DFT results

1. CoMnSe2 in P-4m2: rVV10 (remark: doubtful) lattice constant a 3.766 Å, c 5.570 Å, theoretical density 5.712 g/cm³, mean NN distance 2.391 Å, mean spacing of neighbouring layers 5.570 Å